Computed values

With DFT (PBEsol), we obtain for the (100) surface of SrIr2In2 [P4/nmm] (9.0 Å film) a calculated band gap of 0.00 eV. With hybrid DFT (HSE06), we obtain for CaScB4 [P6/mmm] a calculated band gap of 0.00 eV. Calculations on NaBaSr3Ta3O12 [R-3m] with hybrid DFT (HSE06) yield a calculated band gap of 4.65 eV. Calculations on HfZrTiS3Se3 [R3] with LDA+SOC yield a calculated band gap of 0.00 eV.